Simulation summary

crystal  space group  case  functional  remark  result
low-density amorphous structure of InGaZnO4 at 4.75 grams per cubic centimetre  -  O atom (bonded to 2 In, 1 Ga and 1 Zn; to 2 In and 1 Ga without the defect; 3.32 Å from the defect) at an O vacancy (charge 0; the missing O was bonded to 2 In and 1 Ga; nearest metals In at 1.5 Å, Ga at 1.9 Å, Zn at 3.0 Å, In at 3.1 Å and Ga at 3.4 Å)  r2SCAN meta-GGA  such values missed their lab check; a learned potential made the glass; includes a lasting rearrangement of the glass  ¹⁷O quadrupole coupling constant (C_Q) 3.48 MHz; asymmetry parameter of the nuclear quadrupole interaction 0.58
substitutional Mg on the Al site at the 180° domain wall lying in the (21-30) plane of wurtzite AlN  -  IDB* structure, kink-kink separation 2.5 cells, kink-mediated wall motion using the existing kinks, defect charge state q = -1, areal density 1/(82 Å²) on the wall  r2SCAN+rVV10  not checked against measurements; uncorrected for its images' field, which can attract the wall  energy barrier for the domain wall to step through the defect in the easier direction 0.904 eV; activation energy for the domain wall to step through the defect (harder direction) 0.912 eV; largest overall uphill energy for the domain wall to get past the defect, easier of the two directions 1.123 eV; Ea for domain-wall motion past the defect (overall, hard direction) 1.181 eV
interstitial O in amorphous In-Ga-Zn oxide (In:Ga:Zn = 1:4:1)  -  at a site where it rests at charge 0 as a peroxide ion, with O bonded to In at 2.19 Å, In at 2.19 Å, and O bonded to Ga at 1.87 Å, In at 2.27 Å, Fermi level at the conduction band minimum, against ½O2  r2SCAN meta-GGA  a learned potential made the glass; not checked against measurements, and a related check on crystals missed; one site in one model  formation energy in charge state 0 0.31 eV
bare ruthenium(0001)  -  reaction Ti(NMe2)4 → Ti(NMe2)3* + NMe2* (Ti(NMe2)4 = tetrakis(dimethylamido)titanium) at a full inhibitor layer of acetylacetone (enol) (bound by Hacac → C5H7O2* + ½ H2; 2.5 per nm²), less one molecule per cell,, in-plane cell area 1.57 nm²  optB88-vdW//r2SCAN+rVV10  not checked against measurements; a product has no bond to the surface, and might desorb; the inhibitors move aside, over an unknown barrier  ΔE_rxn (separated reactants → adsorbed products) 0.37 eV
3C-SiC  F-43m  C on Si's site next to O on C's site, in its lowest form at each charge  DD-r2SCAN  not checked against measurements  lowest of the three principal elastic dipole components, charge +2, Fermi level pinned to the VBM (positive = lattice dilation) -21.7 eV; intermediate principal value of the elastic dipole tensor (positive = expansive) for charge state +2, Fermi level at the VBM -21.7 eV; largest eigenvalue of the defect force-dipole tensor at charge +2, with the Fermi level at the valence band edge (positive when the defect expands the lattice) 4.4 eV
Si(110):H with one Si–H bond per top-layer atom  -  reaction Si-H* + SiH3Cl → Si-SiH3* + HCl, in-plane cell area 1.25 nm²  rev-vdW-DF2//r2SCAN+rVV10  not checked against measurements  ΔE_rxn (separated reactants → adsorbed products) 0.50 eV; net reaction energy with reactants and products at infinite separation 0.64 eV; desorption energy of the gaseous by-product 0.15 eV
hydroxylated α-cristobalite SiO2(101) (single silanols, 4.9 OH/nm²)  -  band of the bend of OH bonded to Si (mixed with the motion of the slab's own bonds; Si-O stretch of OH bonded to Si; 2 modes per cell) at the reacting site before the step O-H* + RuCp2 → O-Ru(C5H5)* + CpH, 1.6 nm² per periodic cell  rev-vdW-DF2  not checked against measurements  infrared intensity I⊥ (per cell, field perpendicular to the surface plane) 11 km/mol
the aqueous cleavage of the Si-N bond of Si(NH2)3-N(SiH3)2 (a cluster model of silicon nitride) by HF2⁻  -  3 further explicit waters, etchant at 1 mol/L, an alternative to the lowest path found, associative path  r2SCAN-D4/SMD//B3LYP-D4  this method missed its lab check; ωB97M-V's Si-N barriers are far below those from measured etch rates  free energy of activation ΔG_act (25 °C, max. rise from reactants or any prior minimum) 78.5 kJ/mol
Ga2O3 (amorphous)  -  O atom (bonded to 3 Ga at 1.84 to 1.88 Å), melt-quench model no. 1, without defects  r2SCAN with semicore states  such values missed their lab check; a learned potential made the glass  ¹⁷O quadrupole coupling constant (C_Q) 6.26 MHz
4-atom Pt cluster on the bare TiN(100) surface  -  most stable configuration found, no reaction with the surface  DFT (PBEsol)  the same calculation in r2SCAN+rVV10 missed its lab check; a larger cell may hold a lower, longer shape  cluster binding energy per atom vs. separated adatoms on the surface (positive = bound) 0.95 eV; reaction energy for cluster(N) → cluster(N−1) + isolated adatom, all adsorbed 1.33 eV; ΔE per atom relative to bulk metal 1.14 eV; fragmentation energy into adsorbed clusters of 2 and 2 atoms 2.26 eV
tantalum heminitride  #164  random distribution of Mo on the Ta sublattice, Ta-site fraction 5%, overall site fraction 3.0/100  DFT (PBEsol)  -  density of states at the Fermi level 0.40 states/(eV atom)
freestanding HfO2 membrane with (001) faces and 6 cation layers, derived from the polar oIII polymorph (Pca2_1)  -  polar axis c, 1×2 cell, with 2 × (OH⁻ added on the positive face and H⁺ added on the negative face), doped with 1 La for Hf and 1 F for O per 52 Å² cell, dopants in the outermost cation layer at the polarization's negative face  r2SCAN+rVV10  not checked against measurements  min. La–F dist. 2.87 Å; mean change in the vectors of bonds distant from the dopant sites 0.01 Å